DFT results

| Compound | System | Functional | Remark | Cation layer 1–2 spacing change vs. bulk (layer 1 at surface, avg. of both sides) [%] | Cation layer 2–3 spacing change vs. bulk (layer 1 at surface, avg. of both sides) [%] |
|---|---|---|---|---|---|
| free-standing (-111) slab of monoclinic (P21/c) ZrO2 with 5 cation layers | with 4 NH in place of 4 O per face in a 44 Å² surface unit cell | r2SCAN+rVV10 | not checked against measurements | -0.6 | 0.6 |